Computed values

When W4CoNiB4 in Pmmm, orthorhombic is calculated with r²SCAN, the enthalpy of formation is -0.44 eV atom⁻¹.
When CuPt-type InGaP2 is calculated with r²SCAN+rVV10, the enthalpy of formation is -0.39 eV atom⁻¹.
We ran the learned potential PET-MAD (on structures that it relaxed and DFT didn't) on VWC2 in P63/mmc (ion: Cu, by: interstitial) and found that its migration energy of interstitial copper from a machine-learned potential is 3.13 eV.
When NaBO2 in R-3c, rhombohedral is calculated with r²SCAN+rVV10, the bulk elastic modulus is 58 GPa.
When HgTa2Se4 in Imm2, orthorhombic is calculated with r²SCAN+rVV10, the enthalpy of formation is -0.74 eV atom⁻¹.
We ran PET-OMat, harmonic, on a structure that the potential relaxed and DFT didn't on Ca2Ni3F12 in R-3, rhombohedral and found that its minimum optical mode frequency at Γ from a machine-learning force field (MLFF, imaginary modes negative) is 94 cm-1, its highest Γ-point phonon frequency without LO-TO splitting (machine-learning potential) is 630 cm-1, its lowest phonon frequency at cell-doubling wavevectors from a machine-learning potential (negative if imaginary) is 50 cm-1, its largest imaginary phonon frequency from a machine-learning potential (given as negative, 0 if none) is 0 cm-1, its highest phonon frequency from a machine-learned interatomic potential is 634 cm-1 and its average vibrational frequency calculated with a machine-learned force field is 282 cm-1.
We ran HSE06 on infinite-layer SrCuO2 and found that its calculated energy band gap is 2.16 eV. In the lab, SrCuO2 (phase not stated) shows an optical gap of 1.8 eV (charge-transfer gap).
We ran r²SCAN+U on LiNi2ScO4 in Cmmm, orthorhombic and found that its density is 5.11 g cm⁻³ and its signed distance to the hull of all other phases (positive above) is 36 meV atom⁻¹.
When CoAlSi in Pnma, orthorhombic is calculated with r²SCAN, the rigidity modulus is 48 GPa and the Young's modulus E is 130 GPa.
We ran r²SCAN on Ca2AlSi2 in Cmcm, orthorhombic and found that its rigidity modulus is 38 GPa and its Young's modulus E is 94 GPa.
When LiLaVO4 in I2_12_12_1, orthorhombic is calculated with a learned potential, which relaxed it where DFT didn't, the relaxed volume (MLIP only) is 12.76 Å³/atom, the formation energy after relaxation with a machine-learned potential only is -2.908 eV atom⁻¹ and the MLIP hull distance at the MLIP-optimized geometry is 146 meV atom⁻¹.
When Fe2Cr2O9 in R-3, rhombohedral is calculated with r²SCAN+U, the highest magnetic moment on any atom is 3.67 Bohr magnetons, the magnetic polarization J is 0.00 T and the FM stabilisation energy against the most favourable competing order is -152.4 meV per magnetic atom.